Crystal  Case  Method  Remark  C_Q(⁴⁷Ti) [MHz]
MgO (magnesium oxide)  Al(Mg)-Ti(Mg) complex, charge 0, spin 3/2, about C2v symmetry, nucleus: Ti with 6 O at 2.23 to 2.24 Å, part of the defect and with the most spin  PBEsol on HSE06 geometries  not checked against measurements; not a gapped ground state in this method; the sign means little, as η is near 1  -10.0
rutile (titanium dioxide)  vanadium dopant on a titanium site, charge -1, spin 1, about D2h symmetry, nucleus: Ti with 6 O at 1.89 to 2.00 Å, 2.92 Å from the atom with the most spin, mean of 2 alike  r2SCAN on HSE06 geometries  not checked against measurements  18.4
baddeleyite (zirconia)  Ti(Zr)-V(O) complex, charge +1, spin 1/2, on the O site with 3 Zr at a mean 2.09 Å, about C1 symmetry, nucleus: Ti with 6 O at 1.95 to 2.33 Å, part of the defect and with the most spin  r2SCAN on HSE06 geometries  not checked against measurements  -29.8